Computed values

DFT-PBEsol gives an Ag_Ca^{0} center (site 1 of 2) in Ca2YAgSe4 (calcium yttrium silver selenide) (space group #10) (calculated in a cell of 32 atoms) an average displacement of first-nearest-neighbor atoms away from the defect site of 0.004 angstrom and a largest displacement magnitude among host-lattice atoms of 0.160 angstrom.
DFT (r2SCAN) gives a V_Cu^{0} center (4-fold site) in Cu5ZnO8 (copper zinc oxide) (space group #216) (calculated in a cell of 28 atoms) an average displacement of first-nearest-neighbor atoms away from the defect site of 0.102 angstrom and a largest displacement magnitude among host-lattice atoms of 0.102 angstrom.
DFT (r2SCAN) predicts that a V_Sb^{0} center in ordered In0.75Al0.25As0.75Sb0.25 (space group #25) (calculated in a cell of 32 atoms) has an average displacement of first-nearest-neighbor atoms away from the defect site of -0.109 angstrom and a largest displacement magnitude among host-lattice atoms of 0.623 angstrom.
DFT (r2SCAN) gives a V_Zr^{0} center in ordered Hf0.75Zr0.25N (space group #187) (calculated in a cell of 32 atoms) an average displacement of first-nearest-neighbor atoms away from the defect site of 0.088 angstrom and a largest displacement magnitude among host-lattice atoms of 0.089 angstrom.